bare W(110) surface, H2O adsorbed on a full inhibitor layer of HCOOH (bound by HCOOH → CHO2* + ½ H2; 7.4 per nm²), 1.48 nm² surface unit cell by r2SCAN+rVV10 → change in the surface-normal dipole moment per cell on adsorption, positive if its positive end is on the vacuum side -0.32 e Å, Δφ on adsorption 0.39 eV, ZPE correction to the adsorption energy 0.10 eV, ΔS_ads^harm at 250 °C, 1 bar -136 J/(mol K)
β-Si3N4(0001) with 6.0 OH and 6.0 NH per nm², carrying the product of O-H* + Mo(NtBu)2(NMe2)2 → O-Mo(NtBu)2(NMe2)* + HNMe2, H2 adsorbed, 1.50 nm² surface unit cell by r2SCAN+rVV10 (remark: the precursor's own reaction is doubtful; the slab has a lower form) → change in the surface-normal dipole moment per cell on adsorption, positive if its positive end is on the vacuum side -0.35 e Å, ZPE correction to the adsorption energy 0.05 eV, ΔS_ads^harm at 250 °C, 1 bar -73 J/(mol K)
methylated amorphous SiO2 (a model of SiOCH), with 2.8 Si-CH3 and 1.4 OH per nm², carrying the product of O-H* + Ru(dmpd)2 → O-Ru(dmpd)* + Hdmpd, H2 adsorbed, 1.45 nm² cell by r2SCAN+rVV10 (remark: one patch of a glass that a learned potential made; the precursor's own reaction is doubtful; the slab may have a lower form) → change in the surface-normal dipole moment per cell on adsorption, positive if its positive end is on the vacuum side -0.23 e Å, ZPE correction to the adsorption energy 0.16 eV, ΔS_ads^harm at 250 °C, 1 bar -122 J/(mol K)
amorphous Si2N2O with surface coverages of 1.7 nm⁻² for NH2, 3.4 nm⁻² for OH and 3.4 nm⁻² for NH, methoxo(methyl)bis(methylcyclopentadienyl)hafnium adsorbed, 1.18 nm² surface unit cell by r2SCAN+rVV10 (remark: one patch of a glass that a learned potential made; the slab has a lower form) → change in the surface-normal dipole moment per cell on adsorption, positive if its positive end is on the vacuum side -0.05 e Å, ZPE correction to the adsorption energy 0.04 eV, ΔS_ads^harm at 250 °C, 1 bar -210 J/(mol K)
non-crystalline Ta2O5 (OH coverage 4.7 nm⁻²) carrying the Ru(chd)(CO)2* fragment of Ru(chd)(CO)3 → Ru(chd)(CO)2* + CO, H2 adsorbed, 1.27 nm² surface unit cell by r2SCAN+rVV10 (remark: one patch of a glass that a learned potential made; the precursor's own reaction is doubtful; the slab has a lower form) → change in the surface-normal dipole moment per cell on adsorption, positive if its positive end is on the vacuum side 0.01 e Å, ZPE correction to the adsorption energy 0.05 eV, ΔS_ads^harm at 250 °C, 1 bar -71 J/(mol K)
Si0.5Ge0.5(100)(2×1) at 1 ML Cl coverage (one Cl on each dimer atom), Si3H8 adsorbed, 1.22 nm² surface unit cell by r2SCAN+rVV10 (remark: one random arrangement of the alloy) → change in the surface-normal dipole moment per cell on adsorption, positive if its positive end is on the vacuum side -0.05 e Å, ZPE correction to the adsorption energy 0.02 eV, ΔS_ads^harm at 250 °C, 1 bar -153 J/(mol K)
a-Al2O3 surface covered with fluorine at 7.2 atoms/nm², bis(cyclopentadienyl)ruthenium adsorbed, 1.11 nm² surface unit cell by r2SCAN+rVV10 (remark: one patch of a glass that a learned potential made; the slab has a lower form) → change in the surface-normal dipole moment per cell on adsorption, positive if its positive end is on the vacuum side 0.64 e Å, ZPE correction to the adsorption energy 0.04 eV, ΔS_ads^harm at 250 °C, 1 bar -166 J/(mol K)
Ru(0001) surface covered by disordered RuO2 with 3.8 OH/nm² (Ru native-oxide model), isopropoxodimethylaluminium adsorbed, 1.57 nm² surface unit cell by r2SCAN+rVV10 (remark: a lower, reacted state exists; one patch of a glass that a learned potential made; the adsorbed molecule has a nearly broken bond; the reference surface relaxed to a lower form) → change in the surface-normal dipole moment per cell on adsorption, positive if its positive end is on the vacuum side 0.32 e Å, Δφ on adsorption -0.37 eV, ZPE correction to the adsorption energy 0.11 eV, ΔS_ads^harm at 250 °C, 1 bar -247 J/(mol K)
bare Cu(110) surface, RuO4 adsorbed, 1.08 nm² surface unit cell by r2SCAN+rVV10 → change in the surface-normal dipole moment per cell on adsorption, positive if its positive end is on the vacuum side -0.44 e Å, Δφ on adsorption 0.67 eV, ZPE correction to the adsorption energy -0.02 eV, ΔS_ads^harm at 250 °C, 1 bar -179 J/(mol K)
bare TiN(100) slab, H2 adsorbed on a full inhibitor layer of N,N-dimethylaniline (bound by PhNMe2 → C8H10N* + ½ H2; 2.2 per nm²), 1.78 nm² surface unit cell by r2SCAN+rVV10 → change in the surface-normal dipole moment per cell on adsorption, positive if its positive end is on the vacuum side -0.01 e Å, Δφ on adsorption 0.01 eV, ZPE correction to the adsorption energy 0.05 eV, ΔS_ads^harm at 250 °C, 1 bar -70 J/(mol K)
bare (001) face of TiSi2 in the C54 structure (Strukturbericht notation), H2O adsorbed on a full inhibitor layer of trimethoxy(propyl)silane (bound by Si(nPr)(OMe)3 → SiC5H13O2* + CH3O*; 1.3 per nm²), 1.57 nm² surface unit cell by r2SCAN+rVV10 (remark: the slab has a lower form) → change in the surface-normal dipole moment per cell on adsorption, positive if its positive end is on the vacuum side 0.01 e Å, Δφ on adsorption -0.02 eV, ZPE correction to the adsorption energy 0.08 eV, ΔS_ads^harm at 250 °C, 1 bar -139 J/(mol K)
bare TiC(100), Mo(CO)6 adsorbed, 1.21 nm² cell by r2SCAN+rVV10 → change in the surface-normal dipole moment per cell on adsorption, positive if its positive end is on the vacuum side -0.31 e Å, Δφ on adsorption 0.46 eV, ZPE correction to the adsorption energy 0.05 eV, ΔS_ads^harm at 250 °C, 1 bar -232 J/(mol K)
Ge(100)-(2×1), with one H on each dimer atom, tetrakis(dimethylamido)hafnium adsorbed, 1.28 nm² cell by r2SCAN+rVV10 → change in the surface-normal dipole moment per cell on adsorption, positive if its positive end is on the vacuum side 0.17 e Å, ZPE correction to the adsorption energy 0.02 eV, ΔS_ads^harm at 250 °C, 1 bar -213 J/(mol K)
amorphous HfO2 with an OH density of 6.7 per nm², holding the product of O-H* + MoOF4 → O-MoOF3* + HF, H2 adsorbed, 1.19 nm² surface unit cell by r2SCAN+rVV10 (remark: one patch of a glass that a learned potential made; the precursor's own reaction is doubtful) → change in the surface-normal dipole moment per cell on adsorption, positive if its positive end is on the vacuum side 0.00 e Å, ZPE correction to the adsorption energy 0.06 eV, ΔS_ads^harm at 250 °C, 1 bar -77 J/(mol K)
Si(100)-(2×1), with one H on each dimer atom, carrying the product of Si-H* + Ru(C6H6)(chd) → Si-Ru(C6H6)(chd·H)*, H2 adsorbed, 1.18 nm² cell by r2SCAN+rVV10 → change in the surface-normal dipole moment per cell on adsorption, positive if its positive end is on the vacuum side -0.01 e Å, ZPE correction to the adsorption energy 0.04 eV, ΔS_ads^harm at 250 °C, 1 bar -64 J/(mol K)
bare cubic TaN(100), distorted, tetraisopropoxohafnium adsorbed, 1.54 nm² cell by r2SCAN+rVV10 (remark: the ideal slab's distortion is peculiar to this cell) → change in the surface-normal dipole moment per cell on adsorption, positive if its positive end is on the vacuum side 0.50 e Å, Δφ on adsorption -0.74 eV, ZPE correction to the adsorption energy 0.05 eV, ΔS_ads^harm at 250 °C, 1 bar -294 J/(mol K)
amorphous MoO3 with 4.1 OH per nm² (a model of molybdenum's native oxide), carrying the product of O-H* + Ru(EtCp)(NC4H4) → O-Ru(EtCp)* + pyrrole, H2 adsorbed, 1.46 nm² surface unit cell by r2SCAN+rVV10 (remark: one patch of a glass that a learned potential made; the precursor's own reaction is doubtful) → change in the surface-normal dipole moment per cell on adsorption, positive if its positive end is on the vacuum side 0.00 e Å, ZPE correction to the adsorption energy 0.05 eV, ΔS_ads^harm at 250 °C, 1 bar -69 J/(mol K)
bare Ru(10-10) surface, MoOCl4 adsorbed, 0.92 nm² surface unit cell by r2SCAN+rVV10 (remark: a bond of the adsorbed molecule is much longer than in the gas; r2SCAN+rVV10's magnetism here may be an artefact) → change in the surface-normal dipole moment per cell on adsorption, positive if its positive end is on the vacuum side -0.53 e Å, Δφ on adsorption 1.05 eV, ZPE correction to the adsorption energy 0.00 eV, ΔS_ads^harm at 250 °C, 1 bar -195 J/(mol K)
bare Mo(110), H2 adsorbed on a full inhibitor layer of (diethylamino)trimethylsilane (bound by SiMe3(NEt2) → C4H10N* + SiC3H9*; 1.3 per nm²), 1.54 nm² cell by r2SCAN+rVV10 → change in the surface-normal dipole moment per cell on adsorption, positive if its positive end is on the vacuum side -0.01 e Å, Δφ on adsorption 0.01 eV, ZPE correction to the adsorption energy 0.14 eV, ΔS_ads^harm at 250 °C, 1 bar -118 J/(mol K)
pristine tetragonal W2N(001) adopting the β-Mo2N structure, tricarbonyl(trimethylenemethane)ruthenium adsorbed, 1.46 nm² surface unit cell by r2SCAN+rVV10 (remark: the adsorbed molecule has a nearly broken bond; the slab has a lower form) → change in the surface-normal dipole moment per cell on adsorption, positive if its positive end is on the vacuum side -0.32 e Å, Δφ on adsorption 0.38 eV, ZPE correction to the adsorption energy -0.15 eV, ΔS_ads^harm at 250 °C, 1 bar -248 J/(mol K)
wurtzite CoO(0001) with 5.7 bridging OH per nm² (a model of cobalt's native oxide), (1-ethyl-1,4-cyclohexadiene)(ethylbenzene)ruthenium adsorbed, 1.40 nm² cell by r2SCAN+rVV10 (remark: crowded by its periodic images) → change in the surface-normal dipole moment per cell on adsorption, positive if its positive end is on the vacuum side 0.40 e Å, ZPE correction to the adsorption energy 0.02 eV, ΔS_ads^harm at 250 °C, 1 bar -202 J/(mol K)
bare Ta(110) surface, Mo(CO)6 adsorbed, 1.23 nm² surface unit cell by r2SCAN+rVV10 (remark: a bond of the adsorbed molecule is much longer than in the gas) → change in the surface-normal dipole moment per cell on adsorption, positive if its positive end is on the vacuum side -0.06 e Å, Δφ on adsorption 0.08 eV, ZPE correction to the adsorption energy -0.09 eV
hydroxylated m-ZrO2(-111) with 4.5 bridging OH/nm², bis(acetylacetonato)dicarbonylruthenium adsorbed, 1.33 nm² surface unit cell by r2SCAN+rVV10 (remark: crowded by its periodic images; includes a rearrangement of the surface; the adsorbed molecule has a nearly broken bond) → change in the surface-normal dipole moment per cell on adsorption, positive if its positive end is on the vacuum side 0.47 e Å, ZPE correction to the adsorption energy 0.05 eV, ΔS_ads^harm at 250 °C, 1 bar -260 J/(mol K)
Ru(dmpd)2-dosed a-TiO2, 4.1 OH/nm², i.e. O-H* + Ru(dmpd)2 → O-Ru(dmpd)* + Hdmpd, H2 adsorbed, 1.46 nm² surface unit cell by r2SCAN+rVV10 (remark: one patch of a glass that a learned potential made; the precursor's own reaction is doubtful) → change in the surface-normal dipole moment per cell on adsorption, positive if its positive end is on the vacuum side 0.14 e Å, ZPE correction to the adsorption energy 0.16 eV, ΔS_ads^harm at 250 °C, 1 bar -121 J/(mol K)